Computed values

According to DFT-PBEsol, RhRbCs₂F₆ (R3̄) (+1.5% [112̄0]/[0001] shear strain) (remark: without LO-TO splitting) has a top optical phonon of 534 cm-1.